Task: estimate the TM result for Ag<sub>3</sub>Ba<sub>2</sub>In<sub>4</sub>Li (P-4m2).
Answer: optical reflectivity at a wavelength of 589 nm 66.40 %, n at 589 nm 1.400, extinction coefficient at 589 nm 3.303, n at 193 nm 0.666 and extinction coefficient at 193 nm 1.470

Task: estimate the DFT-r2SCAN result for Si<sub>2</sub>Ti<sub>2</sub>V (P4/mbm).
Answer: optical reflectivity at a wavelength of 589 nm 50.78 %, n at 589 nm 3.321, n at 193 nm 2.129 and extinction coefficient at 193 nm 2.186

Q: What does DFT-r2SCAN give for Fe<sub>6</sub>MoSi<sub>4</sub>W (I4/mmm)?
A: The optical reflectivity at a wavelength of 589 nm is 57.18 % and the n at 193 nm is 2.455.

Q: What does MS0 give for Sc replacing Hf in Al<sub>4</sub>HfTa (F-43m) (1-in-4 replacement)?
A: The optical reflectivity at a wavelength of 589 nm is 56.58 %, the n at 589 nm is 4.159, the extinction coefficient at 589 nm is 3.420, the n at 193 nm is 1.389 and the extinction coefficient at 193 nm is 2.738.

Q: What does DFT-r2SCAN give for Cd replacing Si (site 2 of 2) in O<sub>2</sub>Si (Ibam) (dopant: Cd, 8.33%)?
A: The optical reflectivity at a wavelength of 589 nm is 3.037 %, the n at 589 nm is 1.394, the extinction coefficient at 589 nm is 0.140, the n at 193 nm is 1.674 and the extinction coefficient at 193 nm is 0.089.

Q: What does OFR2 give for As<sub>3</sub>Sr (C2/m)?
A: The optical reflectivity at a wavelength of 589 nm is 40.81 %, the n at 589 nm is 4.114, the extinction coefficient at 589 nm is 1.285, the n at 193 nm is 1.392 and the extinction coefficient at 193 nm is 2.230.

Task: estimate the DFT-r2SCAN result for Al<sub>2</sub>FeMn<sub>2</sub>Ti<sub>2</sub>V (P-4m2) (remark: doubtful).
Answer: optical reflectivity at a wavelength of 589 nm 49.84 %, n at 589 nm 2.841, extinction coefficient at 589 nm 2.811, n at 193 nm 1.373 and extinction coefficient at 193 nm 1.938

Q: What does HLE17 give for Hg replacing Au in AgAuF<sub>6</sub> (R-3) (1-in-4 replacement) (remark: doubtful: the moment doesn't fit the electron count, so bands are partly filled on this k-mesh)?
A: The optical reflectivity at a wavelength of 589 nm is 45.20 %, the n at 589 nm is 1.204, the extinction coefficient at 589 nm is 1.982, the n at 193 nm is 0.808 and the extinction coefficient at 193 nm is 0.044.

Q: What does MS-PBEl give for Cd<sub>7</sub>MgSi<sub>4</sub> (P-43m)?
A: The optical reflectivity at a wavelength of 589 nm is 57.51 % and the extinction coefficient at 193 nm is 1.978.

Task: estimate the DFT-PBEsol result for Au replacing Cu in CuF<sub>3</sub>Fr (I4/mcm) (1-in-6 replacement).
Answer: optical reflectivity at a wavelength of 589 nm 1.086 %, n at 589 nm 1.103, extinction coefficient at 589 nm 0.195, n at 193 nm 1.759 and extinction coefficient at 193 nm 0.230

Q: What does LAK give for AuB (Fmmm)?
A: The optical reflectivity at a wavelength of 589 nm is 44.36 %, the n at 589 nm is 1.096, the extinction coefficient at 589 nm is 1.867, the n at 193 nm is 1.767 and the extinction coefficient at 193 nm is 1.750.

Q: What does DFT-PBEsol give for AlIr<sub>3</sub>Y<sub>2</sub> (R-3m)?
A: The optical reflectivity at a wavelength of 589 nm is 53.17 %, the n at 589 nm is 3.480, the extinction coefficient at 589 nm is 3.107, the n at 193 nm is 1.501 and the extinction coefficient at 193 nm is 1.863.

Task: estimate the LAK result for Al<sub>6</sub>Fe (Cmcm).
Answer: optical reflectivity at a wavelength of 589 nm 60.57 %, n at 589 nm 4.556, extinction coefficient at 589 nm 3.918, n at 193 nm 0.638 and extinction coefficient at 193 nm 2.702

Task: estimate the DFT-PBEsol result for F replacing N in c-BN (1-in-16 replacement).
Answer: optical reflectivity at a wavelength of 589 nm 22.98 %, n at 589 nm 1.266, extinction coefficient at 589 nm 1.200, n at 193 nm 2.353 and extinction coefficient at 193 nm 0.073

Q: What does TM give for Cd<sub>3</sub>MgTe<sub>4</sub> (Pm-3m)?
A: The optical reflectivity at a wavelength of 589 nm is 39.35 %, the n at 589 nm is 4.277, the extinction coefficient at 589 nm is 0.603, the n at 193 nm is 1.234 and the extinction coefficient at 193 nm is 2.353.

Q: What does BEEF-vdW give for K replacing Sr in Au<sub>4</sub>InSr (F-43m) (dopant: K, 25%) (remark: doubtful: the k-mesh, or the interpolation on it, may be too coarse)?
A: The optical reflectivity at a wavelength of 589 nm is 64.25 %, the n at 589 nm is 1.654 and the extinction coefficient at 589 nm is 3.385.